DFT results

Q: What does HSE06 give for a Br interstitial in cubic aluminium arsenide (at the energy minimum of the migration path) (remark: not checked against measurements)?
A: The algebraically smallest eigenvalue of Pij, the elastic dipole tensor, in the +1 charge state with EF at the valence-band edge (positive if the crystal expands) is 6.0 eV, the elastic dipole tensor, middle principal component, q = +1, EF at VBM, positive if the defect expands the lattice is 7.6 eV and the most positive principal value of the elastic dipole tensor for charge state +1, Fermi level pinned at the VBM (positive for an expansive defect) is 23.2 eV.

Task: estimate the HSE06 result for a Ge substitutional on Ga next to a Mg substitutional on Ga in monoclinic gallium sesquioxide (most stable geometry for each charge state) (remark: the supercell may bias an open shell's anisotropy; not checked against measurements).
Answer: algebraically smallest eigenvalue of Pij, the elastic dipole tensor, in the +1 charge state with EF at the valence-band edge (positive if the crystal expands) -1.6 eV, elastic dipole tensor, middle principal component, q = +1, EF at VBM, positive if the defect expands the lattice 4.5 eV and most positive principal value of the elastic dipole tensor for charge state +1, Fermi level pinned at the VBM (positive for an expansive defect) 6.9 eV

Task: estimate the HSE06 result for a Ge interstitial in c-boron nitride (at the energy minimum of the migration path) (remark: not checked against measurements).
Answer: lowest eigenvalue of the elastic dipole tensor in charge state 0 (positive for lattice expansion) 32.5 eV, second-largest principal component of the elastic dipole tensor for charge state 0 (positive if the defect expands the lattice) 48.4 eV and elastic dipole tensor, max. principal value (q = 0, > 0 for expansion) 77.5 eV

Task: estimate the DD-r²SCAN result for Si on the C site next to an O interstitial in 4H-carborundum (most stable geometry for each charge state) (remark: not checked against measurements).
Answer: lowest eigenvalue of the elastic dipole tensor in charge state 0 (positive for lattice expansion) 27.6 eV, second-largest principal component of the elastic dipole tensor for charge state 0 (positive if the defect expands the lattice) 28.4 eV and elastic dipole tensor, max. principal value (q = 0, > 0 for expansion) 44.5 eV